Calculated properties

* amorphous SiO2 with 4.1 OH/nm², reaction O-[C3H9Si]* + AlCl3 → O-AlCl2* + [C3H9Si]Cl at a full inhibitor layer of (dimethylamino)trimethylsilane (bound by SiMe3(NMe2) + H* → SiC3H9* + C2H7N; 2.8 per nm²), 1.45 nm² periodic slab model: optB88-vdW//r2SCAN+rVV10 (remark: not checked against measurements; one patch of a glass that a learned potential made; the slab has a lower form) transition-state energy (relative to the separated reactants) 0.18 eV, activation barrier (from the adsorbed state) 1.07 eV, reaction energy (from the separated reactants to the adsorbed products) -0.45 eV, reaction energy (from the separated reactants to the separated products) 0.14 eV